DFT results

GLLB-SC run on ordered Cd0.75Zn0.25Se (space group Cm, monoclinic), +1% biaxial strain parallel to (010) finished: electron effective mass = 0.10 m_e
r2SCAN+rVV10 run on trigonal selenium (space group P3_221, trigonal), under uniaxial strain of -0.75% in the [11-20] direction (remark: doubtful: it relaxed to a cell whose proportions differ from the given one's by over 8%) finished: electron effective mass = 0.20 m_e
DFT (PBE) run on Br1 Cl1 F2 Pb2 (space group P4mm, tetragonal) finished: electron effective mass = 0.46 m_e
DFT (r2SCAN) run on Cd5S3Se2 (space group Cm), +3% biaxial strain in the (001) plane finished: electron effective mass = 0.12 m_e
r2SCAN+rVV10 run on Hf1 O9 Pb3 Ti2 (space group Cmmm, orthorhombic) (remark: doubtful) finished: electron effective mass = 0.78 m_e
PBE+D3(BJ) run on beta-quartz silica, -1% biaxial strain parallel to (0001) finished: electron effective mass = 1.18 m_e [expt.: SiO2 (amorphous): electron mass 0.5 m_e (film, tunnelling effective mass, thermally grown thin oxide, Fowler-Nordheim tunnelling)]
DFT (PBEsol) run on O6 Sc2 Si1 Zn1 (space group P2_1/c, monoclinic), sheared by +1.5% between the [100] and [010] axes finished: electron effective mass = 2.10 m_e
DFT (r2SCAN) run on xanthoconite silver thioarsenite finished: electron effective mass = 0.97 m_e
DFT (PBEsol) run on GaB2N2P (space group P3m1), at 16 GPa finished: electron effective mass = 0.41 m_e
DFT (PBE) run on KLaZr2O6 (space group P4/mmm) finished: electron effective mass = 0.52 m_e
DFT (PBE) run on HfTiSiGeO8 (space group Imm2) finished: electron effective mass = 0.58 m_e
DFT (PBEsol) run on HfSnGe2O8 (space group Cmm2) finished: electron effective mass = 0.27 m_e
DFT (PBEsol) run on Hf1 Se8 Si2 Zr1 (space group C222, orthorhombic) finished: electron effective mass = 0.51 m_e
DFT (r2SCAN) run on Ca1 In2 O6 Zr1 (space group R32, rhombohedral) finished: electron effective mass = 0.48 m_e
PBE+D3(BJ) run on Bi2 Sb2 Se3 Te3 (space group R3m, rhombohedral), under uniaxial strain of +1% in the [11-20] direction (remark: doubtful: the gap is so narrow that the bands may be inverted) finished: electron effective mass = 0.12 m_e
PBEsol+U run on BaTiO3 (BTO) (space group Amm2, orthorhombic), under uniaxial strain of +3% in the [010] direction finished: electron effective mass = 0.93 m_e [expt.: BaTiO3 (P4mm): electron mass 6.5 m_e (n-type)]
DFT-LDA run on BPO4 (space group I222) finished: electron effective mass = 0.65 m_e
LAK run on GeSi9 (space group Cm) finished: electron effective mass = 0.28 m_e
DFT (r2SCAN) run on C5 Hf1 Si4 (space group P3m1, trigonal) finished: electron effective mass = 0.50 m_e
WC run on palmierite-type Sr3P2O8, under uniaxial strain of -1% in the [11-20] direction finished: electron effective mass = 0.44 m_e
DFT (PBEsol) run on ordered Al0.5In0.5N (space group R-3m, rhombohedral) finished: electron effective mass = 0.17 m_e
DFT (PBEsol) run on Al2 O6 Sn1 Sr1 (space group R32, rhombohedral) finished: electron effective mass = 0.25 m_e
PBE+D3(BJ) run on Sn3PtS6Se2 (space group Cm), at 2 GPa finished: electron effective mass = 0.45 m_e
PBE+D3(BJ) run on Al1 B1 N2 (space group P-3m1, trigonal), at 3 GPa finished: electron effective mass = 0.64 m_e
AM05 run on Mg5ZnO6 (space group C2/m), +2% biaxial strain in the (001) plane finished: electron effective mass = 0.30 m_e
RPBE run on Br1 H5 K2 Os1 (space group I4mm, tetragonal) (remark: not the ground state; doubtful) finished: electron effective mass = 3.00 m_e
DFT (PBEsol) run on Lu1 O6 Y3 (space group R3, rhombohedral) finished: electron effective mass = 0.44 m_e
TPSS run on ordered Hf0.5Zr0.5O2 (space group I4_1/a, tetragonal), +3% biaxial (001) strain at constant perpendicular cell length finished: electron effective mass = 0.84 m_e
DFT (PBEsol) run on YGaN2 (space group P-4m2) finished: electron effective mass = 0.22 m_e
DFT (PBE) run on ordered AlP0.75As0.25 (space group R3m, rhombohedral), uniaxially strained by -3% along [1-100], zero transverse strain finished: electron effective mass = 0.33 m_e
DFT (r2SCAN) run on Ag1 Li1 O6 Ta2 (space group Cmmm, orthorhombic) finished: electron effective mass = 0.44 m_e
DFT (r2SCAN) run on pre-perovskite PbTiO3 (space group I4/m), -1.5% biaxial strain in the (110) plane finished: electron effective mass = 1.16 m_e